Simulation summary

Task: estimate the B2GP-PLYP-D3(BJ)//ωB97X-D3(BJ) result for the electron-capture-induced dissociation of vapor-phase Sn(SiH₃) into SiH₃ and Sn⁻ (remark: not checked against measurements).
Answer: reaction threshold energy from thermochemistry at 0 K 1.05 eV

Task: estimate the r2SCAN meta-GGA result for an O atom (neighbours Zn at 2.05 Å (which has 4 O), In at 2.10 Å (5 O), In at 2.30 Å (6 O), In at 2.35 Å (6 O); 3.59 Å from the defect) at interstitial H (charge -1; as H on metal; nearest metals Zn at 1.6 Å, Zn at 1.7 Å, In at 3.0 Å, Zn at 3.3 Å and In at 3.4 Å) in amorphous In-Zn mixed oxide with a molar In-to-Zn ratio of 2:1 (remark: not checked against measurements; a learned potential made the glass; usually not the lowest form at this charge; without the cell's charged background, about 0.2 eV higher per unit of positive charge; with the core hole its sign may differ).
Answer: initial-state oxygen 1s core-electron binding energy minus its mean value in the film without defects 0.22 eV and defect-induced initial-state shift in the O 1s binding energy of the same atom 0.18 eV